According to r2SCAN meta-GGA, the (11-20) surface of InAu2Sb (space group P-6m2) (8.6 Å film) (remark: doubtful) has a density of states within about 0.2 eV of the Fermi energy of 0.482 states/eV per atom. According to mBEEF, the (11-20) facet of rubidium chromium selenide RbCrSe2 (space group R-3m) (t_film = 5.7 Å) has a maximum spin magnetic moment on a single atom of 3.456 μB. At the DFT (PBEsol) level, the neutral Vac_Be defect (12-fold site) in Be-Ta compound Be17Ta2 (space group R-3m) (38-atom simulation cell) shows a density of states within about 0.4 eV of the Fermi energy of 0.192 states/eV per atom. According to PBEsol+SOC, the Yb-Co compound YbCo2 (space group Fd-3m) (remark: 4f moments left out) has a density of states within about 0.4 eV of the Fermi energy of 1.230 states/eV per atom, a maximum spin magnetic moment on a single atom of 1.325 μB and a largest magnitude of the atomic orbital moment μL of 0.107 μB. According to SOGGA, the neutral H_i defect in Ca-Cu-Al compound CaCu2Al (space group R-3m) (32-atom simulation cell, with respect to the elemental phases) (remark: doubtful: it includes the strain energy of another functional's geometry) has a defect formation enthalpy ΔHf of -0.4 eV. According to evGW0@r2SCAN, the neutral O_i defect in scandium indium aluminum nitride Sc3In3Al2N8 (space group P3m1) (32-atom simulation cell) has a theoretical largest energy gap near the Fermi level of 2.503 eV and a theoretical energy gap between occupied and unoccupied states of 2.503 eV. At the DFT (PBEsol) level, Ge1 Mn4 S8(001) (space group F-43m) (t_film = 13.9 Å) shows a specific surface energy of 0.3 J/m^2. According to MS0, the neutral Y_i defect in calcium yttrium telluride CaY2Te3 (space group P-3m1) (24-atom simulation cell) has a density of states within about 0.4 eV of the Fermi energy of 0.476 states/eV per atom. According to PET-OMat-S (machine-learned potential), the neutral Al_i defect in indium aluminum antimonide InAl5Sb6 (space group P3m1) (48-atom simulation cell, with respect to the elemental phases) has a defect formation enthalpy ΔHf of 1.8 eV. According to HISS, As2 Co2 Cu1 O8(001) (space group P-1) (t_film = 12.4 Å) (remark: doubtful: it includes the strain energy of another functional's geometry) has a specific surface energy of 0.4 J/m^2. At the SevenNet-l3i5 (machine-learned potential) level, the S_O defect (next to 2 Ir and 1 Mg) in magnesium iridium oxide MgIrO4 (space group Pnc2) (sublattice concentration 1/16) shows a substitution energy E_sub of 2.0 eV. At the PET-OMAD-S+D3(BJ) (machine-learned potential) level, Ga2 Se2 Te3 (space group C2/m) shows a VRH shear modulus G of 21.56 GPa, a polycrystalline Young's modulus (Hill) of 52.82 GPa, a max. Γ phonon freq. (computed cell) of 275.6 cm⁻¹ and a Poisson's ratio from the Hill-averaged bulk and shear moduli of 0.225. According to r2SCAN meta-GGA, the neutral Al_Na defect in a sheet of Al1 Na1 P2 Se6 (40-atom simulation cell, with respect to the elemental phases) (remark: doubtful) has a defect formation enthalpy ΔHf of 3.0 eV. At the DFT (PBEsol) level, As1 Bi3 Ga3 In1 (space group Pmm2) shows a density of states within about 0.4 eV of the Fermi energy of 0.137 states/eV per atom. According to r2SCAN+SOC, Si substituting for Ge in La3In4Ge (space group I4/mcm) (1 in 4) has a substitution energy E_sub of 0.5 eV. At the HISS level, the neutral Co_Sc defect in Sc-Co-Cu-Sn compound ScCoCuSn (space group F-43m) (32-atom simulation cell) shows a density of states within about 0.4 eV of the Fermi energy of 0.263 states/eV per atom, a DOS spin polarization near EF of -17.16 %, a total spin magnetic moment of the cell of 16.5 μB and a maximum spin magnetic moment on a single atom of 2.017 μB.